Calculated properties

PBEsol gives O3Ta2 (R-3) a hole eff. mass (directional harmonic avg.) of 3.243 m_e.
PBEsol gives a substitutional chlorine impurity at the sulfur site in FGdS (P4/nmm) (1 in 8) a lattice parameter a of 3.802 Å, a lattice parameter c of 6.813 Å, an average distance from the impurity site to the 13 nearest atoms of 3.058 Å and a ΔV_atom/V_atom of 0.641 %.
PBEsol gives a substitutional niobium impurity at the titanium site in In2Rh3Ti (P4/mmm) (1 in 4) a substitution energy of 1.21 eV.
r²SCAN+SOC gives In2IrLa (Cmcm) (remark: doubtful: it includes the strain energy of another functional's geometry) a heat of formation of -0.69 eV per atom.
r²SCAN predicts that a neutral rhodium antisite on the ruthenium site in RhRu2Ta (P4/mmm) (32-atom cell) has a N(E) within ~0.4 eV of EF of 0.880 states/eV per atom.
BEEF-vdW predicts that ClH2La (C2/m) has a mean atomic volume of 18.2 Å³ per atom.
r²SCAN gives a neutral C interstitial in TiNbZn2 (P4/mmm) (32-atom cell) a N(E) within ~0.4 eV of EF of 0.599 states/eV per atom.
PBEsol predicts that a substitutional yttrium impurity at the magnesium site in wurtzite MgTe (1 in 24) has a substitution energy of 0.67 eV.
SG4 gives Ag2AuGaLa4 (R-3m) (remark: doubtful: it includes the strain energy of another functional's geometry) a heat of formation of -0.43 eV per atom.
HSE06 gives ordered AlP0.8As0.2(010) (Cm) (3.9 Å film) a calculated band-gap energy of 2.97 eV.
PET-MAD-S 1.6 (machine-learned potential) gives Au3Cu5In (Imm2) a mean atomic volume of 14.7 Å³ per atom.
PBEsol predicts that a substitutional tellurium impurity at the arsenic site (site 1 of 4) in Al4As4CdSe (R3m) (1 in 16) has a substitution energy of 0.83 eV.
optPBE-vdW gives a substitutional chlorine impurity at the oxygen site in HfOZr3 (R-3m) (1 in 7) a N(E) within ~0.4 eV of EF of 0.849 states/eV per atom.
MACE-MPA-0+D3(BJ) (machine-learned potential) predicts that a 2D slab of ordered MoS0.5Se1.5 (Pmc21) (1 layer) has a cleaving energy of 0.50 J/m2.
r²SCAN gives Al3Ru (P42/mnm) a mean atomic volume of 17.2 Å³ per atom.
rVV10 gives CoTaTe2 (P21/c) a N(E) within ~0.4 eV of EF of 0.779 states/eV per atom.
r²SCAN gives ordered In0.25Al0.75As(11-20) (P3m1) (4.1 Å film) an EA of 3.59 eV.
r²SCAN predicts that F6NiPd(11-20) (R-3) (7.4 Å film) has an ionization potential (IP) of 8.70 eV.
PBEsol+D3(BJ) predicts that a neutral vacant sodium site in Cs2F6NaTl (Fm-3m) (40-atom cell) has a net spin magnetic moment per cell of 1 Bohr magnetons and a maximum site-projected spin moment of 0.093 Bohr magnetons.
r²SCAN+D3(BJ)-ATM predicts that a neutral vacant strontium site in B3LiN6Sr4 (Im-3m) (28-atom cell) has a calculated largest energy gap near the Fermi level of 2.584 eV and a calculated ε(lowest unoccupied) − ε(highest occupied) of 0.000 eV.
SevenNet-l3i5 (machine-learned potential) gives RuCo6 (R-3) a softest optical mode frequency at q = 0 (negative if unstable) of 132.4 1/cm.
HSE06 gives Mo2Se2Te4W (P-6m2) a calculated largest energy gap near the Fermi level of 0.831 eV and a calculated ε(lowest unoccupied) − ε(highest occupied) of 0.831 eV.
PBEsol gives a slab model of the (010) surface of C5Ti3V2 (about 8 Å thick) a workfunction of 4.25 eV.
PBEsol gives a substitutional cobalt impurity at the silver site in 2H-AgNiO2 (P63/mmc) (1 in 8) (remark: doubtful) a N(E) within ~0.4 eV of EF of 0.483 states/eV per atom, a degree of spin polarisation around EF of 61.33 %, a net spin magnetic moment per cell of 5.208 Bohr magnetons and a maximum site-projected spin moment of 1.549 Bohr magnetons.
LDA predicts that the (11-20) surface of CoNiSn4 (R-3m) (4.3 Å film) has a workfunction of 4.59 eV.
r²SCAN predicts that ordered Mg0.2Cd0.8Se(010) (Cm) (4.3 Å film) has an EA of 3.61 eV.
HSE06 predicts that a neutral vacant selenium site in CdHg2SeTe2 (Cm) (36-atom cell, from the pure elements) (remark: doubtful: it includes the strain energy of another functional's geometry) has a ΔEf of 2.17 eV.
PET-MAD-S 1.6 (machine-learned potential) predicts that CaRuY2 (P4/mmm) has a heat of formation of -0.21 eV per atom.
HSEsol predicts that scheelite GeO4Zr has a calculated largest energy gap near the Fermi level of 5.879 eV and a calculated ε(lowest unoccupied) − ε(highest occupied) of 5.879 eV.
PBEsol predicts that Ag substituting for Al (site 1 of 2) in D022 VAl3 (I4/mmm) (1 in 27) has a substitution energy of 1.05 eV.
r²SCAN+D3(BJ) predicts that PtS6Sn2 (C2/m) has a lattice parameter a of 13.12 Å, a b-axis lattice constant of 3.623 Å, a lattice parameter c of 8.420 Å, a ρ of 5.338 g/cm³, a mean NN distance of 2.463 Å and a β (conventional cell) of 103.7 degrees.
r²SCAN-L gives a substitutional sulfur impurity at the arsenic site (site 2 of 2) in As3Ge2Hg2P (C2) (8.33% S) a calculated ε(lowest unoccupied) − ε(highest occupied) of 0.000 eV.